Calculated properties

[r²SCAN] orthorhombic ZnAlF5 (space group Immm): theoretical bandgap = 6.16 eV
[r²SCAN] monoclinic TiSnO4 (space group Cm): theoretical bandgap = 2.43 eV
[r²SCAN] orthorhombic ZrPd3Si3 (space group Cmcm): theoretical bandgap = 0.00 eV
[r²SCAN] hexagonal Ag3F4 (space group P63/m): theoretical bandgap = 0.00 eV
[r2SCAN+rVV10] orthorhombic K4BaBr6 (space group Cmcm): theoretical bandgap = 4.88 eV
[r2SCAN+rVV10] orthorhombic Mg2CdTeSe2 (space group Cmc21): theoretical bandgap = 2.45 eV
[r²SCAN] LiYbW2O8 (space group P2/c): theoretical bandgap = 0.96 eV
[r²SCAN] Sr3CrN3 (space group P63/m): theoretical bandgap = 0.00 eV
[r²SCAN] orthorhombic Mg3HgO4 (space group Cmmm): theoretical bandgap = 1.26 eV
[r²SCAN] triclinic YZr9O20 (space group P1): theoretical bandgap = 1.01 eV
[r²SCAN] triclinic KZnB3O6 (space group P-1): theoretical bandgap = 5.13 eV
[r2SCAN+rVV10] trigonal Bi2Ge2S5 (space group P-3m1): theoretical bandgap = 0.71 eV
[r2SCAN+U] tetragonal Sr2TaMoO6 (space group I4/m): theoretical bandgap = 2.22 eV
[r2SCAN+U] K2Co3V2O8(OH)2 (space group C2/m): theoretical bandgap = 2.95 eV
[r2SCAN+U] orthorhombic InV2O5 (space group Cmcm): theoretical bandgap = 0.00 eV
[r²SCAN] monoclinic AgCu(SO4)2 (space group C2/m): theoretical bandgap = 0.00 eV